CePdIn₄(1 1 0) surface in Cmcm, film thickness 4.4 Å by r²SCAN -> total magnetic moment per atom 0.2 μ_B/atom
KErTe₂(11-20) surface in R-3m, film thickness 4.4 Å by PBEsol -> total magnetic moment per atom 0.7 μ_B/atom
RbTmO2 in R-3m by OFR2 -> total magnetic moment per atom 0.5 μ_B/atom
PuRu(1 1 0) surface in Pm-3m, film thickness 7.0 Å by PBEsol (remark: doubtful) -> total magnetic moment per atom 2.1 μ_B/atom
Fe4Pt4Ni in I4/mmm, (100) surface, 4.0 Å film by HISS -> total magnetic moment per atom 2.0 μ_B/atom
Cu3TaNbO8 in P1 by HSE06 (remark: not the ground state) -> total magnetic moment per atom 0.2 μ_B/atom
IrCo2Ni in P-6m2, (11-20) surface, 6.5 Å film by LDA -> total magnetic moment per atom 1.1 μ_B/atom
Zr6FeCo5 in Cmmm, (010) surface, 13.3 Å film by r²SCAN -> total magnetic moment per atom 0.3 μ_B/atom
Co₃PtAl₄ in Im-3m by r²SCAN -> total magnetic moment per atom 0.2 μ_B/atom
U₂Ir₂Sn in P4/mbm by HSE06 -> total magnetic moment per atom 0.9 μ_B/atom
MnSe2O5 in C2/c, (001) surface, 12.7 Å film by r²SCAN -> total magnetic moment per atom 0.6 μ_B/atom
BaSrCuSi₂O₇ in P2₁ by AM05+U -> total magnetic moment per atom 0.1 μ_B/atom
EuHBr (europium hydride bromide) in P4/nmm, (1 0 0) slab, film thickness 4.1 Å by HISS -> total magnetic moment per atom 2.3 μ_B/atom
Ir2Ni3 in R-3m, (10-11) surface, 6.8 Å film by r²SCAN -> total magnetic moment per atom 0.7 μ_B/atom
TiAgIn(0 0 1) surface in C2/m, film thickness 9.6 Å by WC (remark: doubtful: a label or description may not fit the structure that was computed) -> total magnetic moment per atom 0.4 μ_B/atom
MnGa₁₂ in Im-3 by PBEsol -> total magnetic moment per atom 0.0 μ_B/atom